First-principles data

wurtzite AlN with In on 33.3% of the cation sites, (0001) film at 0% biaxial strain, one quasi-random Al32In16N48 cell, lowest unconstrained path found for polarization reversal in 48 formula units by HSE06 on r2SCAN+rVV10 geometries → calculated band gap (at the transition state) 2.79 eV
Lu-doped tetragonal (P42/nmc) Hf0.5Zr0.5O2 with Lu on 18.8% of cation sites and compensating vacancies on 4.69% of O sites, unstressed, disorder represented by a single Hf13Zr13Lu6O61 quasirandom cell by HSE06 on r2SCAN+rVV10 geometries (remark: not checked against measurements; nearer to cubic than to tetragonal) → calculated band gap (counting any defect levels) 5.48 eV
polar orthorhombic Hf0.25Zr0.75O2 (S.G. 29, Pca21), 3.12% O site vacancies, uncompensated, stress-free, single Zr24Hf8O62 special quasirandom structure, collective polarization reversal through the nonpolar tetragonal intermediate by HSE06 on r2SCAN+rVV10 geometries → calculated band gap (at the transition state) 1.91 eV
Mn-doped tetragonal (P42/nmc) HfO2 with Mn on 9.38% of cation sites and compensating vacancies on 4.69% of O sites, unstressed, disorder represented by a single Hf29Mn3O61 quasirandom cell by HSE06 on r2SCAN+rVV10 geometries (remark: not checked against measurements; the tetragonal cell is distorted, and is tetragonal only on average) → calculated band gap (counting any defect levels) 4.01 eV
Zn-Ti co-doped h-BN-like GaN (12.5% Zn, 12.5% Ti of cation sites), constrained to be planar, unstressed, disorder represented by a single Ga36Zn6Ti6N48 quasirandom cell by HSE06 on r2SCAN+rVV10 geometries (remark: this method missed its lab check) → calculated band gap (counting any defect levels) 2.39 eV
wurtzite AlN with Mg on 25% of the cation sites and Ta on 12.5% of the cation sites, (0001) film at 0% biaxial strain, one quasi-random Al30Mg12Ta6N48 cell by PBEsol (remark: the same calculation in HSE06 missed its lab check) → calculated band gap (counting any defect levels) 1.62 eV
perovskite BaTiO3 with 1 Y for Ti and 1 Nb for Ti in 8 formula units, lowest arrangement found, stress-free, space group Cm by DD-PBE0 on r2SCAN+rVV10 geometries (remark: not checked against measurements) → calculated band gap 3.83 eV
P21/c Hf0.5Zr0.5O2, epitaxially strained to the (011) plane of the polar phase at -2% biaxial strain, in its own lowest-energy orientation, single Hf16Zr16O64 SQS by r2SCAN (remark: not checked against measurements) → calculated band gap 4.53 eV